DFT results

Bi$_2$Cu$_4$O$_5$ (space group Pnna) by DFT-r2SCAN -> formation enthalpy -0.8 eV/atom
Tm3Zr (space group P63/mmc) by DFT-r2SCAN (remark: 4f levels left out) -> calculated electronic band gap 0.0 eV
AgInI4 (space group P2/c), (120) surface by r2SCAN+rVV10 -> surface energy per unit area 0.2 J/m²
LiBe4Al (space group F-43m) by DFT-r2SCAN -> net magnetization 0.0 μB/atom
SiPN3 (space group P21) by DFT-r2SCAN -> net magnetization 0.0 μB/atom
Ca$_4$ZnO$_5$ (space group I4) by r2SCANh -> calculated smallest direct gap 4.84 eV, mass density 3.91 g/cm3, decomposition energy (negative if stable) 63 meV/atom
ullmannite-type IrSbS by derived from r2SCAN and from the RPA on formation and cohesion (on r2SCAN's orbitals) -> ΔE$_f$(RPA) − ΔE$_f$(DFT) 0.00 eV/atom
Y3HfN4 (space group Cmmm) by the RPA on formation and cohesion (on r2SCAN's orbitals) -> E$_{coh}$ (RPA) 6.69 eV/atom, random-phase-approximation (RPA) formation energy -1.90 eV/atom